First-principles data

formula  space group  system  functional  result
rhombohedral In₇PAs₆  No. 146  (11-20) in-plane biaxial strain of +3%  r2SCAN+D3(BJ)-ATM  energy relative to the unstrained cell 16.90 meV/atom; mean in-plane stress, positive in tension 3.138 GPa
tetragonal Be₃ZnO₄  No. 121  +1.5% biaxial (001) strain at constant perpendicular cell length  PET-MAD-S 1.6 (machine-learned potential)  energy relative to the unstrained cell 4.669 meV/atom; mean in-plane stress, positive in tension 6.131 GPa
monoclinic InAuS₃  No. 9  (001) in-plane biaxial strain of -1.5%  PET-OMAD-S (machine-learned potential)  energy relative to the unstrained cell 1.564 meV/atom; mean in-plane stress, positive in tension -0.725 GPa
monoclinic TaNbAsP  No. 8  under uniaxial strain of -0.75% in the [010] direction  DFT (PBEsol)  energy relative to the unstrained cell 0.723 meV/atom; uniaxial stress, positive in tension -1.849 GPa